At the vdW-DF-cx level, TaP (space group Pnma) shows an electronic density of states near the Fermi level (within about 0.2 eV) of 0.333 states/eV per atom. At the DFT-LDA level, Hf2Mo (space group Cmcm) (+2% uniaxial strain along [010]) shows an electronic density of states near the Fermi level (within about 0.2 eV) of 1.180 states/eV per atom. According to DFT-LDA, Y3AgAl5 (space group P-62m) has a theoretical energy band gap of 0.00 eV. According to HSE, CuIrMgSc (space group No. 216) has a volume per atom of 16.0 Å3/atom. At the PET-OMat-S (machine-learned potential) level, C6NbVW4 (space group No. 187) shows a stiffness matrix element C44 of 187.0 GPa, a Poisson's ratio (Hill) of 0.236, a vL (polycrystal) of 7.125 km/s, a polycrystalline transverse sound velocity of 4.188 km/s and a θD from elastic constants of 630.1 K. At the BLYP level, CaF6FeIn (space group No. 149) shows a max. atomic spin moment ms of 4.092 μ_B. At the optB88-vdW level, TaVMoRu (space group P4mm) shows a volume per atom of 15.2 Å3/atom. According to GGA-PBEsol, cubic CaZrF6 (space group Fm-3m) (+0.8% biaxial strain in the (001) plane) has a volume per atom of 19.6 Å3/atom. According to PBEsol+DMFT, LaScNi2Sn2 (space group P-3m1) (+2.25% shear strain between [11-20] and [0001]) has a maximum long-time d-shell magnetic moment in the paramagnetic phase of 0.058 μ_B, a largest instantaneous d-shell magnetic moment of 0.988 μ_B and a quasiparticle mass enhancement 1/Z of 1.185. According to MACE-MPA-0 (machine-learned potential), AgAuZr6 (space group No. 200) (remark: without LO-TO splitting) has a highest Γ-point phonon frequency of 177 cm^-1. According to DFT-LDA, Ga4AlP2BiSb2 (space group Cm) (remark: doubtful: it includes the strain energy of another functional's geometry) has a ΔE_mix vs. Cm Ga4AlP2Sb3 and Cm Ga4AlP2Bi3 of 3.297 meV atom⁻¹. According to HSE, Ga2GdIr2 (space group No. 139) has an electronic density of states near the Fermi level (within about 0.2 eV) of 0.387 states/eV per atom, a spin polarisation in the vicinity of the Fermi level of -12.04 %, a G_Hill of 64.91 GPa, a Young's modulus (Voigt–Reuss–Hill average) of 169.2 GPa, a stiffness matrix element C11 of 232.2 GPa and a stiffness matrix element C12 of 100.0 GPa.